First-principles data

| Crystal | System | Functional | Remark | Sole stable charge state within the Si0.75Ge0.25 band gap [e] |
|---|---|---|---|---|
| In on Si's site near the interface of SiO2 on Si0.75Ge0.25(001) strained to Si | 3.5 Å into the Si0.75Ge0.25 from interface 1 | HSE | one site in one model; shallow levels aren't counted | -1 |